Simulation summary

When a defect pair of H in an interstitial position and vanadium replacing Si in 4H-SiC [P63mc] (on the quasi-cubic site of Si, net spin 1 μB at charge -1 and 2 μB at charge -2) is calculated with DFT-HSE06 (remark: such barriers missed their lab check, and real ones can be far lower), the ΔEb for electron capture, q = -1 (classical, from potential energy curves along the configuration coordinate) is 0.07 eV and the Eb (Marcus), electron capture, q = -1 is 0.07 eV.